{"compound": "monoclinic Cu1 Nb1 O3", "space_group": "P21/c, #14", "method": "GGA-PBEsol", "mean electron effective mass [electron masses]": 1.20}
{"compound": "trigonal Cd1 Mg2 S4 Zn1", "space_group": "P3m1, #156", "method": "DFT-LDA", "mean electron effective mass [electron masses]": 0.19}
{"compound": "CuAl3As2Se2", "space_group": "P-4m2", "method": "SCAN+rVV10", "remark": "doubtful", "mean electron effective mass [electron masses]": 0.44}
{"compound": "trigonal Ga1 O3 Si1", "space_group": "P-31m, #162", "method": "LAK", "remark": "doubtful: the cell may not be fully relaxed", "mean electron effective mass [electron masses]": 0.40}
{"compound": "monoclinic Ag4 Al1 Ga3 Se8", "space_group": "C2, #5", "method": "GGA-PBEsol", "mean electron effective mass [electron masses]": 0.06}
{"compound": "monoclinic C2H6Hg", "space_group": "P21/c, #14", "system": "under 2 GPa", "method": "r2SCAN+rVV10", "mean electron effective mass [electron masses]": 0.82}
{"compound": "cubic sodium tantalate", "space_group": "Pm-3m, #221", "system": "lattice parameters set to NaUO3 values", "method": "PBEsol+SOC", "mean electron effective mass [electron masses]": 0.43}
{"compound": "monoclinic C6 Cl2 F4", "space_group": "P21/c, #14", "method": "HSE06+D3(BJ)", "remark": "doubtful", "mean electron effective mass [electron masses]": 0.67}
{"compound": "monoclinic Cu2 S1 Si1 Te3 Zn1", "space_group": "Pc, #7", "method": "r²SCAN", "mean electron effective mass [electron masses]": 0.15}
{"compound": "Hf3TiO8", "space_group": "Cmmm", "system": "on the lattice of Hf3ZrO8", "method": "HSE", "mean electron effective mass [electron masses]": 1.58}
{"compound": "trigonal H6 Mg1 Sr2", "space_group": "P-3m1, #164", "method": "mBEEF", "remark": "doubtful", "mean electron effective mass [electron masses]": 0.45}
{"compound": "YHCl2", "space_group": "P63/mmc", "method": "GLLB-SC", "mean electron effective mass [electron masses]": 1.56}
{"compound": "trigonal Ba3 Nb2 O9 Sr1", "space_group": "P-3m1, #164", "system": "strained +4.5% in shear between [0001] and [11-20]", "method": "GGA-PBEsol", "remark": "doubtful", "mean electron effective mass [electron masses]": 0.77}
{"compound": "tetragonal Br6 Ge1 K2", "space_group": "I4/m, #87", "method": "r²SCAN", "mean electron effective mass [electron masses]": 0.49}
{"compound": "orthorhombic Cl1 Cs2 I3 Sr1", "space_group": "Immm, #71", "method": "BEEF-vdW", "mean electron effective mass [electron masses]": 0.38}
{"compound": "monoclinic Au1 Cl4 Na1", "space_group": "C2/c, #15", "method": "r²SCAN", "mean electron effective mass [electron masses]": 1.41}
{"compound": "trigonal Mg1 S4 Se2 Zn5", "space_group": "P3m1, #156", "system": "under 2 GPa", "method": "GGA-PBEsol", "mean electron effective mass [electron masses]": 0.16}
{"compound": "rhombohedral Ni2 O6 Sn1 Zr1", "space_group": "R3, #146", "system": "FM ordering", "method": "r²SCAN", "mean electron effective mass [electron masses]": 3.09}
{"compound": "rhombohedral Al5 As4 B2 P3", "space_group": "R3m, #160", "method": "GGA-PBEsol", "mean electron effective mass [electron masses]": 0.20}
{"compound": "tetragonal calcium thioaluminate", "space_group": "I422, #97", "system": "uniaxially strained by +0.8% along [100]", "method": "GGA-PBEsol", "mean electron effective mass [electron masses]": 0.48}
{"compound": "monoclinic C6 N6 O3", "space_group": "P21, #4", "system": "(001) plane strained biaxially by +1.5%", "method": "rVV10", "remark": "doubtful: the cell may not be fully relaxed", "mean electron effective mass [electron masses]": 2.57}
{"compound": "1T-Lu2CCl2", "space_group": "P-3m1", "method": "PBEsol+U+SOC", "mean electron effective mass [electron masses]": 0.39}
{"compound": "orthorhombic Ag1 Ga1 S4 Zn2", "space_group": "Ama2, #40", "method": "r²SCAN", "mean electron effective mass [electron masses]": 0.18}
{"compound": "platinum dioxide", "system": "two-dimensional (2D) nanosheet", "method": "DFT-LDA", "mean electron effective mass [electron masses]": 1.37}